Simulation summary

ScGaO$_3$ in No. 12; DFT-r2SCAN; surface energy of the lowest termination of the easiest face: 0.68 J/m²
CoAuO2 in P63/mmc; DFT-r2SCAN; formation energy: -0.9 eV per atom